Simulation summary

Si2H6(ads) → 2 SiH3(ads) on Ir(211) with 12.8 preadsorbed F atoms per nm², 1.09 nm² cell; optB88-vdW//rev-vdW-DF2 (remark: not checked against measurements; the layer rearranges into a higher form than its reference, and a lower one may exist; a pose with a barely broken bond is lower; an adsorbed state may be short-lived; it may split as it lands); reaction energy with each species adsorbed separately -1.02 eV
reaction Ni(iPr-amd)2* → Ni(iPr-amd)* + iPr-amd* on Al-terminated Ni2Al3(10-11), iPr-amd: N,N'-diisopropylacetamidinate; rev-vdW-DF2 (remark: this method puts whole depositions too far uphill); reaction energy with each species adsorbed separately -1.27 eV
step Si2H6* + I* → SiH3SiH2* + HI* on tetragonal MoSi2(110) terminated by Mo/Si; rev-vdW-DF2 (remark: not checked against measurements; an adsorbate has partly split); reaction energy with each species adsorbed separately 0.88 eV
the reaction Si3H8* → SiH3SiH2SiH2* + H* on Ru/Si-terminated CsCl-type RuSi(110) precovered with 6.2 CO per nm², 0.97 nm² cell; optB88-vdW//rev-vdW-DF2 (remark: not checked against measurements; it may split as it lands); reaction energy with each species adsorbed separately -0.39 eV
[CH3][N]1[Si]2[N]([CH3])[C]12[CH3]* → cyclo[C(CH3)N(CH3)SiN(CH3)]* over Ni(111); r2SCAN+rVV10//rev-vdW-DF2 (remark: not checked against measurements); reaction energy with each species adsorbed separately 0.35 eV
acetylacetonate deligation of adsorbed Al(acac)(CH3) to Al(CH3)* + acac* on the Ru(10-11) surface, acac: acetylacetonate; RPBE//rev-vdW-DF2 (remark: this method puts whole depositions too far uphill); reaction energy with each species adsorbed separately 0.36 eV
H2* dissociation to 2 H* on Mo(110) pre-covered with 6.2 I atoms/nm², 1.12 nm² cell; optB88-vdW//rev-vdW-DF2 (remark: not checked against measurements); reaction energy with each species adsorbed separately -0.98 eV
slab of Si(110) whose top-layer atoms are each capped with one H, etch step (*Si)(*SiH)2SiH + H2O2(g) → (*Si)(*SiH)SiH(OH) + *SiH(OH) (H2O2 breaking the Si-Si chain bond), 1.25 nm² cell; HSE06-D3(BJ)//r2SCAN+rVV10 (remark: not checked against measurements); energy of the product state with respect to the non-interacting reactants -3.93 eV
reaction AlH(N(CH3)2)2* → Al(N(CH3)2)2* + H* on Al-terminated NiAl(100); RPBE//rev-vdW-DF2 (remark: this method puts whole depositions too far uphill); reaction energy with each species adsorbed separately -0.02 eV
Si0.5Ge0.5(001)-(2×1) at the Si in-plane lattice parameter (ε = −2.0%), otherwise clean, reaction PH* → P* + H* (decomposition of an adsorbed fragment; the group's H moves to a surface Si atom that is two bonds from its site) bridging the two atoms of one dimer (Si and Si), 2.36 nm² cell; HSE06-D3(BJ)//r2SCAN+rVV10 (remark: not checked against measurements; one random arrangement of the alloy); energy change of the reaction 0.20 eV
reaction Al(Me-amd)* → Al* + Me-amd* on Al/Cu-terminated η2-CuAl(001) (axes b < c < a), Me-amd: N,N'-dimethylacetamidinate; optB88-vdW//rev-vdW-DF2 (remark: this method puts whole depositions too far uphill); reaction energy with each species adsorbed separately -0.38 eV
Al–amidinate bond cleavage in Al(CH3CH(CH2)CH3)(Me-amd)* yielding Al(CH3CH(CH2)CH3)* + Me-amd* on RuAl(110) with Al/Ru termination, Me-amd: N,N'-dimethylacetamidinate; r2SCAN+rVV10//rev-vdW-DF2 (remark: this method puts whole depositions too far uphill; the slab's lower magnetic state isn't used); reaction energy with each species adsorbed separately 0.13 eV
the reaction CO2* → CO* + O* on Hf/N-terminated HfN(100); r2SCAN+rVV10//rev-vdW-DF2 (remark: not checked against measurements); reaction energy with each species adsorbed separately 0.17 eV
breakdown of Rh(CH2CHCH2)(CO) already adsorbed on rhodium (100) into Rh(CO)* and CH2CHCH2*; r2SCAN+rVV10//rev-vdW-DF2 (remark: this method puts whole depositions too far uphill); reaction energy with each species adsorbed separately -0.01 eV
hydroxylated (0001) slab of hexagonal La2O3 bearing 10.0 OH per square nanometer of surface, reaction O-H* + O-La(iPrCp)2* → (O)2La(iPrCp)* + iPrCpH (later ligand exchange; following O-H* + La(iPrCp)3 → O-La(iPrCp)2* + iPrCpH; the grafted La is bonded to one O and two OH of the surface), 1.20 nm² cell; ωB97M-V//r2SCAN+rVV10 (remark: not checked against measurements); reaction energy with products at infinite separation 2.00 eV; ΔE_rxn (separated products, best site found) 1.93 eV; surface reaction energy excluding product desorption 0.88 eV; desorption energy E_des (gaseous product) 1.12 eV
La2Si2O7 with an amorphous structure, reaction La-O + CH3OH → La-OCH3 + H-O of one molecule with one La-O bond, at one 2.36 Å bond picked for a low transition state, with the attacked La bonded to 6 O, and the leaving O to 1 Si and 2 La at angles of 101° and 165° to the bond; r2SCAN+rVV10 (remark: this method missed its lab check on reaction energies; a learned potential made the glass; other bonds change too; the search is unsure in glasses with a metal); reaction energy ΔE referenced to the isolated molecule and the bare glass, negative if favorable -0.70 eV
*Ta(NH)I3 → *Ta(HI)NI2 on ε-TaN(10-11) (N-terminated); r2SCAN+rVV10//rev-vdW-DF2 (remark: this method puts whole depositions too far uphill; a pose with a barely broken bond is lower); reaction energy with each species adsorbed separately 0.61 eV
OH-terminated α-Al2O3(0001) with a bridging-OH coverage of 15.3 per nm², reaction O-H* + O-AlEt2* → (O)2AlEt* + C2H6 (later ligand exchange; following O-H* + AlEt3 → O-AlEt2* + C2H6; the grafted Al is bonded to one O and one OH of the surface), 1.37 nm² cell; r2SCAN+rVV10 (remark: not checked against measurements); ΔE_rxn (separated products, best site found) -1.68 eV
Ge(111), with one H on each top Ge atom, etch step (*Ge)SiHCl2 + H(g) → *Ge• + SiH2Cl2(g) (H• breaking the last Si-Ge back bond, from the Si side), 1.25 nm² cell; RPBE//r2SCAN+rVV10 (remark: not checked against measurements; its electronic state is in doubt); net reaction energy including product desorption, relative to the separated reactants -1.97 eV; ΔE_rxn (separated reactants → adsorbed products, before desorption) -1.85 eV; desorption energy of the product molecule -0.12 eV
a-SiOCN (11 at.% H, Si40O40N18C10H14 supercell), reaction Si-O + CH3OH → Si-OCH3 + H-O of one molecule with one Si-O bond, at one 1.63 Å bond picked for a low transition state, with the attacked Si bonded to 4 O, and the leaving O to 2 Si at an angle of 156° to the bond; r2SCAN on r2SCAN+rVV10 geometries (remark: the same calculation in r2SCAN+rVV10 missed its lab check on reaction energies; the glass is a bond-switching model); reaction energy ΔE referenced to the isolated molecule and the bare glass, negative if favorable -0.51 eV
bridged organosilica glass (SiCOH) with 25% CH2 and 75% O bridges (simulated as Si32C16O48H32), reaction Si-C + CH3OH → Si-OCH3 + H-C of one molecule with one Si-C bond, at one 1.86 Å bond picked for a low transition state, with the attacked Si bonded to 3 O and 1 C, and the leaving C to 2 H and 2 Si at angles of 110°, 110° and 112° to the bond; PBE0-D3(BJ) on r2SCAN+rVV10 geometries (remark: the same calculation in r2SCAN+rVV10 missed its lab check on reaction energies; the glass is a bond-switching model); reaction energy ΔE referenced to the isolated molecule and the bare glass, negative if favorable -0.79 eV
the reaction SiH3Cl* → SiH3* + Cl* on Si-terminated HfSi(210) (axes b < c < a); r2SCAN+rVV10//rev-vdW-DF2 (remark: not checked against measurements); reaction energy with each species adsorbed separately -0.46 eV
SiH2Cl2* → SiH2Cl* + Cl* elementary reaction on Si-terminated CoSi2 ((111) facet) with an Cl precoverage of 9.0 per nm², 1.12 nm² cell; optB88-vdW//rev-vdW-DF2 (remark: not checked against measurements; the surface itself rearranges; the layer rearranges into a higher form than its reference, and a lower one may exist; may include a further rebuilding of the surface); reaction energy with each species adsorbed separately 1.43 eV
fragmentation of surface-bound Mo(NH2)(HI)I3 into surface-bound Mo(NH2)I3 and HI on the (001) face of beta-Mo2N terminated by molybdenum and nitrogen; rev-vdW-DF2 (remark: this method puts whole depositions too far uphill; the program warned about an electronic state; close to its periodic image, so may depend on the cell's size); reaction energy with each species adsorbed separately -0.52 eV